When dissociative electron attachment to gas-phase SiH3(OAc) producing SiH3⁻ and OAc is calculated with ωB97M-V//ωB97X-D3(BJ) (remark: not checked against measurements), the thermochemical threshold at 0 K is 3.51 eV.
We ran DFT-r2SCAN on an O atom (bonded to 3 Ga; 3.74 Å from the defect) at an O vacancy holding one H (charge +1; as H on metal; the missing O was bonded to 1 Ga and 3 Zn; nearest metals Zn at 1.7 Å, Zn at 1.9 Å, Zn at 2.2 Å, Ga at 2.9 Å and Zn at 2.9 Å) in In-Ga-Zn oxide (amorphous, 1:3:6 metal atomic ratio) (remark: not checked against measurements; a learned potential made the glass; without the cell's charged background, about 0.2 eV higher per unit of positive charge; with the core hole its sign may differ) and found that its initial-state oxygen 1s core-electron binding energy minus its mean value in the film without defects is 0.55 eV and its initial-state O 1s core-level shift (CLS) from the same atom's binding energy in the pristine structure is -0.08 eV.
When the etch step (*Si)2(*SiH)SiH + F2(g) → (*Si)2(*SiH)SiF + HF(g) (F2 replacing H) on Si(100)-(2×1), with one H on each dimer atom (1.18 nm² cell) is calculated with rev-vdW-DF2//r2SCAN+rVV10 (remark: r2SCAN+rVV10 missed its lab check on barriers; a lower path may exist; no saddle was found), the overall activation energy with desorption included, taken as the largest climb from any state to a later one is 0.34 eV.
When Mg-site Pt in MgO (q = +2) is calculated with DFT-PBEsol, the diagonal element of the isotropic on-site force-constant matrix of Pt is 43.3 eV/Å².
We ran transition-state theory on RPBE//r2SCAN+rVV10 on the reaction NH3(g) → NH2* + H* (dissociative adsorption; NH2 goes to the Al atom and H to the N atom) at two bonded surface atoms (bare Al and bare N) on bare AlN(10-10) surface (lateral cell area of 1.23 nm²) (remark: r2SCAN+rVV10 missed its lab check on barriers) and found that its log10 of the rate constant in s⁻¹ from the adsorbed state at 1100 °C is 11.2, its log10 of the rate constant in s⁻¹ from the adsorbed state at 1350 °C is 11.6 and its log10 of the rate constant in s⁻¹ from the adsorbed state at 1600 °C is 11.8.
When In-site W adjacent to a Zn vacancy defect in monoclinic InGaZnO4 in P2/m (Ga and Zn ordered in rows, charge +2, spin 1/2, on the In site with 6 O at a mean 2.19 Å, about C1 symmetry, nucleus: Zn with 4 O at 1.97 to 2.00 Å, 2.0 Å from the atom with the most spin) is calculated with PBEsol on HSE06 geometries (remark: not fully relaxed; the isotropic part lacks core polarization), the isotropic part of the zinc-67 hyperfine coupling is -16.3 MHz and the axial hyperfine parameter b(⁶⁷Zn) (where A∥ = a + 2b) is -2.26 MHz.
We ran RPA+rSE@PBEsol//r2SCAN+rVV10 on HfCl4 adsorbed on bare wurtzite ZnO(10-10) (coverage 0.75 per nm², intact) (remark: not checked against measurements) and found that its ΔE_ads (negative means binding) is -4.05 eV.
When a free-standing (101) film of 12 cation layers cut from polar orthorhombic (Pca21) Hf0.5Zr0.5O2 (polar axis c, Hf and Zr in alternate planes, with 1 × (F⁻ added on the positive face and O replaced by F on the negative face) per 37 Å² cell) is calculated with one-shot HSE06 on r2SCAN+rVV10 orbitals and geometries (remark: not checked against measurements; the k-mesh can miss a band edge), the Eea relative to the bulk conduction-band edge (positively polarised face) is 2.04 eV and the EA (bulk band edge, negative polar face) is 2.33 eV.